Calculated properties

crystal & space group & system & method & remark & volume per atom [Å³ per atom] \\
\hline
Ti$_{4}$AgCu$_{3}$ & Amm2, no. 38 & biaxial ε$_{∥}$ = -1%, (001) plane & EAM (force field) & doubtful: it relaxed to a cell whose proportions differ from the given one's by over 8% & 15.7 \\
HfAlC$_{2}$ & R$\bar{3}$m, no. 166 & biaxial ε$_{∥}$ = -1%, (0001) plane & MACE-MPA-0 (machine-learned potential) & - & 11.3 \\
In$_{3}$P$_{2}$As & I$\bar{4}$m2, no. 119 & - & WC & - & 26.2 \\
CdHg$_{5}$Te$_{6}$ & C2, no. 5 & biaxial ε$_{∥}$ = +1%, (001) plane & DFT (LDA) & - & 29.4 \\
GeSi$_{2}$C$_{2}$ & R3m, no. 160 & - & rev-vdW-DF2 & - & 13.0 \\
ordered Sc$_{0.5}$Ga$_{0.5}$N & C2/m, no. 12 & - & DFT-PBE & - & 10.7 \\
Ba$_{3}$ZrHf$_{2}$O$_{9}$ & Cmmm, no. 65 & - & LDA+U & - & 14.1 \\
WTiO4 & P-6m2 & - & r2SCAN+D3(BJ)-ATM & - & 11.4 \\